DFT results

* the aqueous oxidation of the In-N bond of In(OH)2(H2O)-NH2 (a cluster model of InN) by H2O2, 3 further explicit waters, etchant at 1 mol/L, multistep oxidation: r2SCAN-D4/SMD//B3LYP-D4 (remark: this method missed its lab check; the metal has fewer neighbors than in many solids, so may react far more easily than its film; the metal may hold too few waters; ωB97M-V's barriers on metals are below measured ones) maximum Gibbs energy rise from the reactants or any minimum to a later transition state at 25 °C 103.1 kJ/mol, decadic logarithm of the Eyring–Polanyi rate per bond in s⁻¹ at 25 °C with etchant at 1 mol dm⁻³ -5.3